Calculated properties

At the r2SCAN+rVV10 level, CdBrCl$_2$ (space group P$\bar{1}$, No. 2) shows a hole density-of-states effective mass of 7.3 mₑ, a valence band effective density of states N$_v$ at room temperature of 4.9e+20 cm^-3 and a ΔE(VB1–VB2) of 0.33 eV.
According to r2SCAN+rVV10, vanadium(V) oxyfluoride (space group P2$_1$/c, No. 14) has a hole density-of-states effective mass of 19 mₑ, a valence band effective density of states N$_v$ at room temperature of 2.1e+21 cm^-3 and a ΔE(VB1–VB2) of 0.00 eV.
According to r2SCAN+rVV10, C16H28Cu4I4N4O2S2 (space group P-1) has a hole density-of-states effective mass of 8.6 mₑ, a valence band effective density of states N$_v$ at room temperature of 6.3e+20 cm^-3 and a ΔE(VB1–VB2) of 0.00 eV.
According to r2SCAN+rVV10, C$_{14}$H$_8$Cl$_4$K$_2$O$_5$ (space group C2/c, No. 15) has a hole density-of-states effective mass of 11 mₑ, a valence band effective density of states N$_v$ at room temperature of 8.8e+20 cm^-3 and a ΔE(VB1–VB2) of 0.00 eV.